{"formula": "RhAgTe₄ (100) surface", "sg": "P2/m, #10", "case": "film thickness 15.4 Å", "xc": "SevenNet-0 (machine-learned potential)", "γ_surf [J m⁻²]": 0.11}
{"formula": "Au₃Ag₂CuIn₂ (010) surface", "sg": "Cm, #8", "case": "film thickness 7.5 Å", "xc": "DFT-PBEsol", "γ_surf [J m⁻²]": 0.70}
{"formula": "TiNb₂Mo (110) surface", "sg": "Fm-3m, #225", "case": "film thickness 11.3 Å", "xc": "SG4", "remark": "doubtful: it includes the strain energy of another functional's geometry", "γ_surf [J m⁻²]": 2.43}
{"formula": "NbVSb₄ (010) surface", "sg": "Cm, #8", "case": "film thickness 5.4 Å", "xc": "DFT-PBEsol", "γ_surf [J m⁻²]": 1.29}
{"formula": "Ge2STe", "sg": "R3m", "case": "(11-20) surface, 8.0 Å film", "xc": "optB86b-vdW", "remark": "doubtful: it includes the strain energy of another functional's geometry", "γ_surf [J m⁻²]": 0.39}
{"formula": "In₂GaAs₃ (110) surface", "sg": "C222₁, #20", "case": "film thickness 5.7 Å", "xc": "MACE-MPA-0 (machine-learned potential)", "γ_surf [J m⁻²]": 0.53}
{"formula": "SrAgCu", "sg": "I-4m2", "case": "(100) surface, 6.4 Å film", "xc": "DFT-HSE06", "remark": "doubtful: it includes the strain energy of another functional's geometry", "γ_surf [J m⁻²]": 0.71}
{"formula": "MnPt₃ (0001) surface", "sg": "P6₃/mmc, #194", "case": "film thickness 4.5 Å", "xc": "GAM", "remark": "doubtful: it includes the strain energy of another functional's geometry", "γ_surf [J m⁻²]": 1.30}
{"formula": "Rh₄PdGa₅ (110) surface", "sg": "P4/mmm, #123", "case": "film thickness 8.4 Å", "xc": "PET-OMat-S (machine-learned potential)", "γ_surf [J m⁻²]": 1.09}
{"formula": "ScAsTe (100) surface", "sg": "P4/nmm, #129", "case": "film thickness 9.7 Å", "xc": "DFT (LDA)", "remark": "doubtful: it includes the strain energy of another functional's geometry", "γ_surf [J m⁻²]": 1.11}
{"formula": "SrTa₂O₆ (11-20) surface", "sg": "P-31m, #162", "case": "film thickness 7.9 Å", "xc": "MACE-MPA-0 (machine-learned potential)", "γ_surf [J m⁻²]": 0.89}
{"formula": "Cd3Se2Te", "sg": "Imm2", "case": "(010) surface, 19.8 Å film", "xc": "vdW-DF-cx", "remark": "doubtful: it includes the strain energy of another functional's geometry", "γ_surf [J m⁻²]": 0.43}
{"formula": "IrCo₂NiGa₄ (11-20) surface", "sg": "R-3m, #166", "case": "film thickness 8.2 Å", "xc": "DFT-HSE06", "remark": "doubtful: it includes the strain energy of another functional's geometry", "γ_surf [J m⁻²]": 1.26}
{"formula": "Sr₂Ag (100) surface", "sg": "Pnma, #62", "case": "film thickness 8.8 Å", "xc": "rev-vdW-DF2", "remark": "doubtful: it includes the strain energy of another functional's geometry", "γ_surf [J m⁻²]": 0.51}
{"formula": "Ti₆CSb₂ (101) surface", "sg": "Fm-3m, #225", "case": "film thickness 19.1 Å", "xc": "PET-OMat-S (machine-learned potential)", "γ_surf [J m⁻²]": 1.25}
{"formula": "Fe3CoPt4", "sg": "P4/mmm", "case": "(110) surface, 7.6 Å film", "xc": "EAM (force field)", "γ_surf [J m⁻²]": 2.65}
{"formula": "PtPd₆Ag₂ (100) surface", "sg": "C2/m, #12", "case": "film thickness 12.4 Å", "xc": "EAM (force field)", "γ_surf [J m⁻²]": 1.56}
{"formula": "FeCo₂Pt (110) surface", "sg": "P4mm, #99", "case": "film thickness 5.6 Å", "xc": "PET-OMat-S (machine-learned potential)", "γ_surf [J m⁻²]": 2.29}
{"formula": "VCoSi (11-20) surface", "sg": "R-3m, #166", "case": "film thickness 7.5 Å", "xc": "GAM", "remark": "doubtful: it includes the strain energy of another functional's geometry", "γ_surf [J m⁻²]": 1.75}
{"formula": "GdPt2In", "sg": "P63/mmc", "case": "(10-10) surface, 3.9 Å film", "xc": "MACE-MPA-0 (machine-learned potential)", "γ_surf [J m⁻²]": 1.49}
{"formula": "β-AgGaO₂ (010) surface", "case": "film thickness 3.5 Å", "xc": "DFT-HSE06", "γ_surf [J m⁻²]": 0.98}
{"formula": "TiPtGa", "sg": "P63/mmc", "case": "(11-20) surface, 8.7 Å film", "xc": "TM", "remark": "doubtful: it includes the strain energy of another functional's geometry", "γ_surf [J m⁻²]": 2.22}
{"formula": "OsAl2", "sg": "I4/mmm", "case": "(110) surface, 8.9 Å film", "xc": "DFT-PBEsol", "γ_surf [J m⁻²]": 2.20}
{"formula": "Ba5Ag", "sg": "P4/mmm", "case": "(110) surface, 11.7 Å film", "xc": "DFT-PBEsol", "γ_surf [J m⁻²]": 0.37}